DFT results

compound, space group, functional, result
tetragonal Ag₆AlSb (silver aluminum antimonide), P4/mmm, DFT-r2SCAN, real part ε_1 of the complex permittivity for 633 nm light -13; imaginary part of the dielectric function at 633 nm 12
rhombohedral intermetallic Y₄Mg₃Al, R3̄m, DFT-r2SCAN, bare plasma frequency ω_pl 2.79 eV; root-mean-square Fermi velocity 3.04 ×10⁵ m/s; product of resistivity and mean free path 20.2 ×10⁻¹⁶ Ω m²; minimum unscreened plasma frequency 2.52 eV; maximum plasma energy ħω_p 2.91 eV; resistivity–mean free path product along the best axis 18.5 ×10⁻¹⁶ Ω m²